DFT results

formula  symmetry  system  theory  remark  result
β-Si3N4  #176  arsenic in an interstitial position, ground-state configuration along the migration path  PBEsol  not checked against measurements  charge-state -1 relaxation volume, Fermi level pinned to the valence band edge 5.2 Å^3; Ω_rel for q = -1 with EF at the conduction-band minimum 3.1 Å^3
CH3NH_ads → CH2NH_ads + H_ads on aluminum-terminated Al3Ta(110)  -  -  optB88-vdW//rev-vdW-DF2  the same calculation in rev-vdW-DF2 missed its lab check  activation energy from the adsorbed reactant 1.92 eV
Ge-O bond-breaking step for Ge (cluster model GeH(GeH3)2-OH) reacting with HF in water  -  3 additional explicit waters, etchant concentration 1 mol/L, direct mechanism with no adduct formation, alternative to the lowest-energy path located  ωB97M-V/C-PCM//B3LYP-D4  this method missed its lab check  overall free-energy barrier ΔG‡ (25 °C, largest climb from the reactants or any earlier minimum) 73.9 kJ/mol
gaseous CCl2I2  -  name: dichlorodiiodomethane  ωB97M-V//ωB97X-D3(BJ)  -  E(cation//rearranged cation) − E(cation//neutral) -0.33 eV; energy of the relaxed anion relative to the anion at the neutral geometry -0.81 eV
Ni ad-cluster of 4 atoms on a freestanding MoS2 sheet one layer thick, lacking one in 16 of its top S atoms  -  most stable structure located, not reacted with the substrate  PBEsol  the same calculation in r2SCAN+rVV10 missed its lab check  energy per atom above the bulk-metal reference 0.95 eV; Eb/n relative to isolated gas-phase atoms (positive = bound) 4.51 eV
Si  -  nickel substitutional, charge -2, spin 1, about C3v symmetry, nucleus: Si with 4 Si at 2.33 to 2.36 Å, 3.75 Å from the atom with the most spin, mean of 3 alike  HSE06  the isotropic part lacks core polarization  weakest principal silicon-29 hyperfine coupling -8.91 MHz; ²⁹Si principal hyperfine coupling constant (intermediate in magnitude) -8.99 MHz; silicon-29 hyperfine interaction along the principal axis of strongest coupling -13.3 MHz
I-transfer step from adsorbed BI2 to the Cu(111) surface, BI2* → BI* + I*  -  -  r²SCAN+rVV10//rev-vdW-DF2  the same calculation in rev-vdW-DF2 missed its lab check; no saddle, as the path falls straight to the products  proposed-path barrier height above the adsorbed initial state 0.03 eV
ferroelectric orthorhombic HfO2  -  substitutional rhenium impurity at the hafnium site  r²SCAN with HSE06 band edges  spin-orbit coupling matters here, and is left out; less sure for a partly filled d or f shell; a charge may not be stable; the host's gap may be too narrow  double acceptor level (−1/−2) above Ev 4.70 eV; double acceptor level (−1/−2) below Ec 1.39 eV; triple acceptor level (−2/−3) above Ev 4.78 eV; triple acceptor level (−2/−3) below Ec 1.30 eV
*SiF3CH3 → *CH3 + *SiF3 on the Si-terminated (112) facet of tetragonal-phase MoSi2  -  -  r²SCAN+rVV10//rev-vdW-DF2  the same calculation in rev-vdW-DF2 missed its lab check  activation energy from the adsorbed reactant 1.68 eV; transition-state level on the energy profile, with the gas-phase reactant as zero 1.34 eV
La on the Hf sublattice paired with a missing O atom at the 180° ferroelectric domain wall on (010) in polar orthorhombic (Pca2₁) HfO2  -  Pbca-type wall reversing the tetragonal pattern but keeping polar-layer registry, q = +1 complex involving a 3-coordinate O site, at (0, 0, 0) and (0.25, -0.25, 0.25) in the paraelectric parent cell, one per 53 Å² of wall  r²SCAN+rVV10  -  shortest bond distance around La at the energetically preferred domain-wall site 2.28 angstrom; Bader atomic charge of La in the minimum-energy configuration at the domain wall 2.13 e; shortest La bond length in the preferred domain 2.28 angstrom; Bader charge on La in the energetically favoured domain 2.13 e
SiH3OC(CH3)(CHC(CH3)(O))(ads) → acac(ads) + SiH3(ads) on CoSi2(110) (Co/Si-terminated)  -  acac: acetylacetonate  optB88-vdW//rev-vdW-DF2  not checked against measurements; a lower, chelated state may have been missed  energy change of the surface reaction, each species adsorbed on its own -0.63 eV
the reactant complex of the gas-phase reaction MoO2Br2 + SiH3NHSiH3 → MoO2(N(SiH3)2)Br + HBr  -  singlet; second reactant: a molecular model of an imide bridge; surface modeled: silicon nitride  ωB97X-D3(BJ)  -  S − S(separated reactants) at 298 K and 1 bar -195.4 J/(mol K); q_Hirshfeld (first reactant fragment) -0.17 e
aqueous equilibrium [CoCl3(H2O)3]⁻ ⇌ [CoCl3(OH)]²⁻ + 2 H2O + H⁺  -  -  ωB97M-V/C-PCM//B3LYP-D4 with no outer waters and a literature proton hydration energy  the same calculation in ωB97M-V/SMD missed its lab check  −log Ka at 25 °C 8.2
cubic BAs  #216  lithium in an interstitial position, μi = μi(pure element) for every species  HSE06  a lower state may be missing; not checked against measurements  ΔHf (EF = E_VBM + Eg/2) 1.00 eV; most stable charge state with the Fermi level at midgap 1 e; defect formation energy at the valence band maximum (q = +1) 0.09 eV
hydroxylated α-Al2O3(0001) with 15.3 bridging OH/nm², after adsorption of 1.5 HF/nm²  -  1.37 nm² surface cell  r²SCAN+rVV10  a rebuilt layer, which a real surface needn't reach  Q_Bader (mean) of added F bound to 2 Al -0.91 e; mean F-Al bond length for added F bonded to 2 Al 1.846 angstrom
SiHI2 adsorbed on Si-terminated MnP-type RhSi(011) (axes b < a < c)  -  -  RPBE//rev-vdW-DF2  the same calculation in rev-vdW-DF2 missed its lab check; some starts fell apart, so it may be short-lived  E_form (ref. HI(g), SiH4(g), H2(g)) -2.04 eV